DFT results

α-Al2O3(1-102) after hydroxylation, with 4.1 OH/nm² in terminal and 4.1 OH/nm² in bridging positions, surface Al atom (bonded to 5 O, and to S of the adsorbate; 1.6 Å below the adsorbate-free surface's top heavy atom) beside reacted H2S (split into SH (on Al) and H (on O)), adsorbate coverage of 0.82 per nm²; r2SCAN+rVV10 (remark: other products may be lower); minimum bond distance r_min(Al–O): 1.89 Å; distance from Al to its farthest bonded O neighbor: 2.06 Å; distance from surface Al to the bonded S atom of the adsorbate: 2.35 Å